Crystal & System & Theory & Remark & Shortest Ir(adsorbate)–Ir(surface) bond length [Å] & Nearest surface Ir distance from adsorbate C [Å] & max. C-C bond length (adsorbate) [Å] & Maximum Ir-C bond length within the adsorbate [Å] \\
\hline
Ir(MeCp)(chd) adsorbed on Ir(211) precovered with 7.7 O per nm² & 1.82 nm² cell, chd: 1,3-cyclohexadiene & rev-vdW-DF2 & an adsorbate's ring lies on the surface, and has nearly left its metal; an adsorbed state may be short-lived & 2.57 & 2.12 & 1.54 & 2.29 \\